formula & system & functional & specific surface energy [J m-2] \\
\hline
wurtzite copper(I) chloride & (112̄0) facet, film thickness 7.7 Å & PW91 & 0.1 \\